Sr2OsTaO6 (space group C2/m) / r2SCAN meta-GGA / enthalpy of formation: -2.65 eV/atom
Nd4SbTe3 (space group I4/mmm) / r2SCAN meta-GGA / enthalpy of formation: -1.65 eV/atom
Fe4CoSiB2 (space group I4/mcm) / r2SCAN meta-GGA / enthalpy of formation: -0.22 eV/atom
Hf6In2N (space group P-3m1) / r2SCAN meta-GGA / enthalpy of formation: -0.59 eV/atom
Sc5Ag3 (space group P4/mmm) / r2SCAN meta-GGA / enthalpy of formation: -0.19 eV/atom
ordered Mg1.5Zn0.5Au (space group P-3m1) / r2SCAN meta-GGA / enthalpy of formation: -0.46 eV/atom
AgHgF6 (space group P-1) / r2SCAN meta-GGA / enthalpy of formation: -1.21 eV/atom
Pd8GeTe2 (space group R3c) / r2SCAN meta-GGA / enthalpy of formation: -0.35 eV/atom
CuAlSeS (space group I212121) / B3LYP / enthalpy of formation: -1.00 eV/atom
LiBaP (space group P-6m2) / r2SCAN meta-GGA / enthalpy of formation: -1.07 eV/atom
DyCu3S3 (space group R-3) / r2SCAN meta-GGA / enthalpy of formation: -1.02 eV/atom
Mg3MoO6 (space group R3) / r2SCANh / enthalpy of formation: -2.63 eV/atom
orthorhombic ZnSiN2 (space group Pna21) / r2SCAN+rVV10 / enthalpy of formation: -1.02 eV/atom
FeCo4Al3 (space group P4/mmm) / r2SCAN meta-GGA / enthalpy of formation: -0.45 eV/atom
RbSbF6 (space group R-3) / r2SCAN+rVV10 / enthalpy of formation: -2.83 eV/atom
WRh (space group Pmma) / r2SCAN meta-GGA / enthalpy of formation: -0.14 eV/atom